At the DFT-PBEsol level, Pd substituting for Ni in CoPtNi in P3m1 (25% Pd) shows a lattice constant a of 2.636 Å, a lattice constant c of 6.286 Å, a mean distance from the doped site to its 12 nearest neighbours of 2.630 Å and a change in volume per atom of 2.590 %.

According to DFT-PBE, monoclinic Al₃Ga₃P₂As₄ in No. 8 has a lattice constant a of 13.27 Å, a lattice constant b of 4.004 Å, a lattice constant c of 11.32 Å and a β of the conventional cell of 115.2 °.